Simulation summary

Calculations on Sb substituting for Si at the coincidence interface of Si-terminated NiSi2(111) with N-terminated TiN(111) (most stable site, one solute atom per 0.88 nm², matched at 7:12 surface cells, rotated by 10.9°, TiN strained by -2.8% and -2.8%) with DFT (r2SCAN) (remark: an idealized interface, with no sites tried inside the TiN) yield a shortest Sb-N distance from the solute of 2.08 Å, a shortest Sb-Ni distance from the solute of 2.49 Å, a shortest Sb-Si distance from the solute of 2.82 Å, a Bader charge of the Sb solute of 0.76 e and a Voronoi volume of the Sb solute of 16.6 Å³.